r2SCAN run on SrCd2As2 [P-3m1, no. 164] finished: density = 5.94 g/cm3, formation energy with respect to competing phases = -92 meV per atom, E_coh = 2.72 eV/atom
r2SCAN run on La3Re2O10 [C2/m, no. 12] (remark: the magnetic order is undecided) finished: maximum magnetic moment on an individual atom = 0.16 μ_B, magnetization = 0.00 T, FM stabilisation energy against the most favourable competing order = -5 meV per magnetic atom
r2SCAN run on Ni6Ge2B [P-62m] finished: bulk modulus = 209 GPa
r²SCAN+rVV10 run on (100)-oriented TeSe2 surface [C2, no. 5] finished: ionization energy = 5.29 eV
r2SCAN run on ZrTa2B6 [P6/mmm, no. 191] finished: modulus of elasticity in shear = 221 GPa, Young's modulus = 529 GPa
r2SCAN run on K2P [R-3m, no. 166] finished: volume = 31.0 Å3/atom
r2SCAN run on (150)-oriented LaNiIn4 surface [Cmcm, no. 63], no spin finished: vacuum work function = 3.86 eV
r2SCAN run on Co3Zn2Ge2 [R-3m] (remark: the magnetic order is undecided) finished: maximum magnetic moment on an individual atom = 0.48 μ_B, magnetization = 0.07 T, magnitude of the spin polarization at the Fermi level = 16 %, FM stabilisation energy against the most favourable competing order = -1.9 meV per magnetic atom
the RPA on the volume (on r²SCAN's orbitals) run on La2Au17 [R-3m, no. 166] finished: RPA equilibrium volume = 19.53 Å3/atom
r²SCAN+rVV10 run on (116)-oriented CaPt2In7 surface [I4/mmm, no. 139] finished: vacuum work function = 4.12 eV
r2SCAN run on Zr5ZnSn3 [P6_3/mcm, no. 193] finished: density = 7.59 g/cm3, formation energy with respect to competing phases = -50 meV per atom, E_coh = 5.03 eV/atom, total density of states (TDOS) at E_F = 0.67 per eV per atom
r2SCAN run on (11-1)-oriented Li3Ni4SbO8 surface [C2/m, no. 12] (remark: may be polar) finished: surface energy γ = 1.06 J m-2
DD-RSH-CAM, as a correction to r²SCAN run on (112)-oriented Mg2SeS surface [P-4m2, no. 115] finished: IP (DD-RSH-CAM) = 7.56 eV, DD-RSH-CAM electron affinity = 2.77 eV
r²SCAN+U run on LuV2O6 [P-1, no. 2] finished: net magnetization = 0.00 μ_B/atom
r2SCAN run on (20-1)-oriented Fe6Ga surface [C2/m, no. 12] finished: vacuum work function = 4.03 eV
rev-vdW-DF2 run on Sn2Te3 [R-3m, no. 166] finished: volume = 31.7 Å3/atom